Simulation summary

- BiPO4 (0001) with a CaSO4 (100) overlayer, fit 3: r2SCAN+rVV10 work of separation 0.602 J/m², shortest distance across 2.26 Å, interface dipole 0.613 eV